{"formula": "H interstitial in amorphous In-Hf-O (In:Hf = 5:1)", "case": "155-atom supercell, sample 2, E_F at the CBM, referenced to ½H2", "xc": "r²SCAN", "remark": "a learned potential made the glass; not checked against measurements; the trap may ionise in a larger cell", "formation energy of the charge -1 defect at its most stable site as an OH group with two electrons trapped alongside [eV]": 0.76}
{"formula": "H interstitial in amorphous In-Si-O (In:Si = 14:1)", "case": "152-atom supercell, sample 5, E_F at the CBM, referenced to ½H2", "xc": "HSE06 (relaxed in HSE06)", "remark": "a learned potential made the glass; not checked against measurements; includes a lasting rearrangement of the glass", "formation energy of the charge -1 defect at its most stable site as an OH group with two electrons trapped alongside [eV]": 0.43}